At the DFT-LDA level, phosphorus substituting for carbon in gamma-molybdenum monocarbide in P-6m2 (1 in every 18 substituted) (remark: doubtful: it includes the strain energy of another functional's geometry) shows a substitutional energy of 0.42 eV.

According to GGA-PBEsol, titanium substituting for scandium in tetragonal LaSc$_{2}$In$_{3}$ in P4/mmm (1 in every 8 substituted) has a substitutional energy of 0.95 eV.

At the r²SCAN level, selenium substituting for tellurium (site 1 of 2) in cubic Pd$_{13}$Te$_{3}$ in Fd-3m (1 in every 6 substituted) shows a substitutional energy of 0.37 eV.

At the r2SCAN+D3(BJ) level, palladium substituting for zirconium in cubic zirconium vanadate in Pa-3 (1 in every 4 substituted) shows a substitutional energy of 11.20 eV.

According to GGA-PBEsol, Cu substituting for Sn in SnHg3S4 in I-42m (1 in 4) has a substitutional energy of -0.45 eV.

At the HSE level, magnesium substituting for gallium (site 7 of 7) in monoclinic Ga$_{7}$P$_{4}$As$_{3}$ in Cm (1 in every 14 substituted) shows a substitutional energy of 0.93 eV.

At the HSE level, chromium substituting for palladium (site 1 of 2) in tetragonal Pd$_{3}$NiSe$_{4}$ in P4$_{2}$/m (1 in every 12 substituted) (remark: doubtful: it includes the strain energy of another functional's geometry) shows a substitutional energy of -0.42 eV.

According to r²SCAN, indium substituting for lead (site 2 of 2) in monoclinic Cs$_{3}$RbCd$_{2}$Pb$_{2}$ in Pm (1 in every 8 substituted) has a substitutional energy of 0.69 eV.

According to HSE, Sb substituting for Sn in In2SnTeO8 in Cmmm (1 in 4) (remark: doubtful: it includes the strain energy of another functional's geometry) has a substitutional energy of 1.46 eV.

At the HSE level, indium substituting for tin in trigonal NiCuSn$_{2}$ in P-3m1 (1 in every 18 substituted) shows a substitutional energy of 0.14 eV.

At the AM05 level, Cd substituting for B in CsBC4N4 in C2/c (1 in 4) (remark: doubtful: it includes the strain energy of another functional's geometry) shows a substitutional energy of 5.18 eV.

According to GGA-PBEsol, cadmium substituting for gallium in rock-salt gallium telluride (1 in every 16 substituted) has a substitutional energy of -0.10 eV.

According to PET-MAD-S 1.6 (machine-learned potential), zinc substituting for gold in tetragonal CaPd$_{2}$Au$_{4}$ in I4/mmm (1 in every 16 substituted) has a substitutional energy of -0.48 eV.

According to r²SCAN, chromium substituting for vanadium in rhombohedral BaVS$_{2}$O$_{8}$ in R-3 (1 in every 4 substituted) has a substitutional energy of 1.24 eV.

At the HSE level, Sn substituting for Mg in Mg2Pt9Ag in P4/mmm (1 in 8) shows a substitutional energy of 0.73 eV.

At the r²SCAN level, Co substituting for Si in Y5Si3 in P63/mcm (1 in 12) shows a substitutional energy of 2.74 eV.